Simulation summary

| compound | symmetry | case | functional | remark | result |
|---|---|---|---|---|---|
| reaction Mo(CH2CHCH2)Cp(CO)2* + O* → Mo(cyclo[CCHCHCHCH])(CH2CHCH2)(CO)2* + OH* on Mo(110) precovered with 4.6 O per nm² | - | in-plane cell area 1.75 nm² | rev-vdW-DF2 | this method missed its lab check on clean surfaces' barriers; the barrier may be too high, as the path starts above the reactants' lowest state | activation barrier from reactants adsorbed at infinite separation 2.13 eV |
| interstitial oxygen near the interface between HfO2 and Ge(001) | - | 0.5 Å into the Ge from interface 1, the upper (001) face of Ge against HfO2, bonded to 2 Ge at charge +2, bonded to 1 Ge + 1 Hf at charge -2 | HSE06 hybrid DFT | one site in one model; the defect moves or rebonds away from this site; its depth differs with its charge | total spin moment in charge state -2 0.00 Bohr magnetons; shortest interatomic distance from the O atom to a bonded neighbour, Ge, charge state -2 1.728 Å; Q(O) from IAO analysis, charge state -2 -0.82 e |
| a-Ga-Zn-O (cation ratio Ga:Zn = 2:1) | - | O atom (neighbours Ga at 1.86 Å (which has 4 O), Ga at 1.87 Å (4 O), Zn at 1.98 Å (4 O); 2.4 Å from the defect) at an O vacancy (charge +2; the missing O was bonded to 2 Ga and 1 Zn; nearest metals Zn at 1.7 Å, Ga at 2.2 Å, Ga at 2.6 Å, Ga at 3.1 Å and Zn at 3.1 Å), spectrum broadened by 1 eV, photon energies calibrated using the experimental ZnO peak | r²SCAN with a full core hole | not checked against measurements; a learned potential made the glass; includes a lasting rearrangement of the glass | O K-edge peak absorption cross section (single peak) 1.46 Mb |
| antipolar orthorhombic (Pbca) ZrO2 | - | clamped to the polar phase's (011) plane at +1% biaxial strain, in its own lowest orientation | r²SCAN+rVV10 | - | unit-cell volume per cation site 34.11 Å^3; average in-plane stress (positive = tensile, negative = compressive) 4.8 GPa |
| tungsten diselenide | - | tungsten recoil atom, 2H, bonded to 6 Se, 150-atom periodic cell, 0 K, lattice optimised with r2SCAN+rVV10, PKA direction about 3° off a bond, pointed at that neighbour, 3° from the closest bond, 131° off the c axis, path 0.1 Å from the Se atom lying 2.5 Å ahead, ER = 17.2 eV (single run) | r²SCAN molecular dynamics | - | displacement of the primary knock-on atom from its lattice site at 92.72 fs 1.52 Å; displacement of the primary knock-on atom from its lattice site at 141.89 fs 1.64 Å; displacement of the primary knock-on atom from its lattice site at 209.39 fs 1.34 Å; displacement of the primary knock-on atom from its lattice site at 314.12 fs 0.33 Å; displacement of the primary knock-on atom from its lattice site at 469.79 fs 0.59 Å; displacement of the primary knock-on atom from its lattice site at 709.79 fs 0.22 Å |
| Si (Fd-3m) with Mn on 3.12% of the Si sites (1.5×10²¹ cm⁻³) | - | periodic array of neutral dopants, at the undoped r2SCAN lattice, no spin-orbit coupling | r2SCAN meta-GGA | not checked against measurements; its carriers are neither clearly free nor bound; the valence band edge is ill-defined | mean energy of the minority-spin Mn d level in the valence band (above the valence band edge) -0.77 eV; bottom of the minority-spin Mn d level in the valence band (above the valence band edge) -1.18 eV; top of the minority-spin Mn d level in the valence band (above the valence band edge) -0.340 eV; filling of the minority-spin Mn d level in the valence band 100 %; share on Mn of the minority-spin Mn d level in the valence band 31 % |
| Si-O scission of Si(CH2CH2CF3)(OH)2-OSiH3 by OH⁻ in water, modelling a low-k film or a silane-derived monolayer | - | 3 extra explicit H2O, [etchant] = 1 M, associative pathway | LC-ωPBE-D3(BJ)/SMD//B3LYP-D4 | this method missed its lab check | Gibbs free energy of activation ΔG‡ at 25 °C for the greatest climb from the reactants or any previously reached minimum 53.7 kJ mol⁻¹; log10 of the per-bond transition state theory rate in s⁻¹ at 25 °C in 1 M etchant 3.4 |
| gaseous PH2(NiPr2) | - | name: (diisopropylamino)phosphine | PBE0-D3(BJ)//ωB97X-D3(BJ) | not checked against measurements | IE_v 7.95 eV |
| Al3 Ru2 | I4/mmm, #139 | free-standing (001) slab, 0.71 nm thick,, 5-atomic-layer slab, both surfaces Al-terminated, unrelaxed spacing of 1.26 Å to the subsurface Ru layer, T = 300 K, transport along [110] | PBEsol on rescaled r²SCAN geometries | not checked against measurements | width-normalized ballistic conductance at ΔEF = -0.2 eV 5.39 G₀/nm; width-normalized ballistic conductance at ΔEF = -0.1 eV 4.62 G₀/nm; width-normalized ballistic conductance at ΔEF = +0.1 eV 4.02 G₀/nm; width-normalized ballistic conductance at ΔEF = +0.2 eV 3.78 G₀/nm |
| amorphous Ga-Zn oxide (Ga:Zn = 1:2) | - | O atom (bonded to 1 Ga and 3 Zn; 3.54 Å from the defect) at interstitial H (charge +1; as a hydroxyl; nearest metals Zn at 2.3 Å, Zn at 2.4 Å, Ga at 2.5 Å, Zn at 2.8 Å and Zn at 3.0 Å) | r2SCAN meta-GGA | such values missed their lab check; a learned potential made the glass; the sign means little, as η is near 1 | ¹⁷O quadrupole coupling constant (C_Q) 2.12 MHz; ηQ 0.97 |
| alpha-quartz SiO2 | P3221 | S on O's site next to interstitial H, net spin 0 μB at charge +1 and 1 μB at charge 0, in a metastable form at charge 0 | r2SCAN meta-GGA | one charge is never the lowest (negative U); from an extrapolated curve; such values missed their lab check | reorganisation energy λ for q = 0, starting at the q = +1 equilibrium geometry 2.14 eV |
| Al1 Os1 | Pm-3m, #221 | free-standing [111] nanowire (d = 0.45 nm), wire stoichiometry Al3Os3, 6 atoms in the 1D unit cell | PBEsol on rescaled r²SCAN geometries | this method missed its lab check on elements' work functions | work function 4.47 eV |
| bare (100)-oriented germanium surface with asymmetric dimers in a primitive (2×2) pattern | - | Si atom (bonded to 3 H and N) of intact adsorbed SiH3(NiPr2), coverage = 0.78/nm2 | r²SCAN+rVV10 | - | shortest Si–H bond length 1.47 Å; Si-H bond length (max) 1.57 Å; d(Si–N) 1.69 Å; z coordinate relative to the highest non-hydrogen atom of the slab without adsorbate 2.4 Å |
| gallium nitride | P63mc, #186 | nitrogen recoil atom, wurtzite phase, primary knock-on atom with 4 Ga nearest neighbors, 192-atom simulation cell, T = 0 K, initial velocity along [-1 0.57 0.43 0.55], 33° from the vector to a nearest neighbor, aimed 1.1 Å wide of the Ga atom 1.6 Å ahead, one 17.2 eV recoil event | r²SCAN molecular dynamics | - | E_kin of the PKA at 293.11 fs 0.04 eV; E_kin of the PKA at 440.48 fs 0.02 eV |
| parallel-stacked bilayer MoGe2N4 (AbBcBbA BcCaCcB) | - | registry given bottom first, anions in caps | rev-vdW-DF2 | not checked against measurements | interlayer spacing d (between the facing atomic planes) 2.885 Å; Δφ (electrostatic potential in vacuum, above minus below) 106.9 mV; wavenumber of the rigid-layer shear mode 16.0 cm^-1; layer-breathing mode (LBM) frequency for rigid layers 26.9 cm^-1; average electrostatic potential at the top-layer atoms relative to the bottom-layer atoms 105.8 mV |
| InGaZnO4 in a low-density amorphous state at 5.24 g/cm³ | - | O atom (neighbours Zn at 2.01 Å (which has 4 O), In at 2.09 Å (5 O), In at 2.14 Å (6 O), Zn at 2.16 Å (3 O); 2.92 Å from the defect) at an O vacancy with one H 2.8 Å away (charge -1; as H on metal; the missing O was bonded to 2 Ga and 2 Zn; the metals nearest to the vacant site are Ga at 1.5 Å, Ga at 1.6 Å, Zn at 2.5 Å, Zn at 2.8 Å and Ga at 3.6 Å) | r²SCAN ΔSCF | not checked against measurements; a learned potential made the glass; metals trap two of the electrons, and in HSE06 such forms are almost never as stable as charge +1; without the cell's charged background, about 0.2 eV higher per unit of positive charge | O 1s core-level binding energy shift relative to the O average in the defect-free film -0.51 eV |